Calculated properties

RhPt2Al3 (P4/mmm) | PET-MAD-S 1.6 (machine-learned potential) | volume 14.1 Å³/atom